{"compound": "WMoO6", "space_group": "Fm-3m, cubic", "method": "r²SCAN", "volume [Å³/atom]": 13.7}
{"compound": "ZrTiSi2", "space_group": "P21/m, monoclinic", "system": "+1% biaxial strain in the (100) plane", "method": "GGA-PBE", "volume [Å³/atom]": 16.7}
{"compound": "O3-type sodium chromite", "system": "-2% uniaxial strain along [1-100]", "method": "DFT-LDA", "remark": "not the ground state", "volume [Å³/atom]": 9.6}
{"compound": "NiCuSbAs", "space_group": "P3m1, trigonal", "method": "GGA-PBEsol", "volume [Å³/atom]": 16.4}